formula & system & functional & remark & ground-state C partial charge from intrinsic atomic orbitals [e] \\
\hline
SiO$_2$ on 4H-SiC(0001) and (000-1) (model 4) & C atom (bonded to 1 H at 1.08 Å and 3 C at 1.64 to 1.65 Å; 0.9 Å from the defect's centre; 0.9 Å into the 4H-SiC from the interface at the Si face (0001) of 4H-SiC) at a regular C-C bond with added F (charge -1; 0.2 Å into the 4H-SiC from the interface at the Si face (0001) of 4H-SiC) in a stack & HSE & one small model of the interface; the passivant doesn't stay bonded at the defect & -0.10 \\